Calculations on a neutral V_O center (3-fold site) in LiMnPO4 (lithium manganese phosphate) (Cmcm, orthorhombic) (vs. pure elements, 28 atoms/cell) with PBEsol (remark: not the ground state) yield an E_form of 4.60 eV.
Calculations on a neutral V_Pt center in PtLa2Si2 (C2/m, monoclinic) (vs. pure elements, 30 atoms/cell) with PBEsol yield an E_form of 2.96 eV.
Calculations on a neutral B_i center in Co2Fe5Mn (I4/mmm, tetragonal) (vs. pure elements, 32 atoms/cell) with r2SCAN yield an E_form of 1.00 eV.
Calculations on a neutral V_Ge center (site 3 of 3) in SiGe (C2, monoclinic) (30-atom cell, Ge-rich growth conditions) with PBEsol yield an E_form of 3.04 eV.
Calculations on a neutral V_Al center (site 1 of 3) in Al3W (Pmm2, orthorhombic) (32-atom cell, Al-rich growth conditions) with optB86b-vdW (remark: doubtful: it includes the strain energy of another functional's geometry) yield an E_form of 1.10 eV.
With rev-vdW-DF2, we obtain for a neutral P_Ca center in Rh4CaP3 (P4/mmm, tetragonal) (vs. pure elements, 32 atoms/cell) (remark: doubtful: it includes the strain energy of another functional's geometry) an E_form of 3.87 eV.
With OFR2, we obtain for a neutral V_Y center in Cu3ScY2 (P4/mmm, tetragonal) (vs. pure elements, 24 atoms/cell) (remark: doubtful: it includes the strain energy of another functional's geometry) an E_form of 2.06 eV.
Calculations on a neutral Au_i center in AuPtSr2N (P4/mmm, tetragonal) (vs. pure elements, 30 atoms/cell) with r2SCAN yield an E_form of 1.10 eV.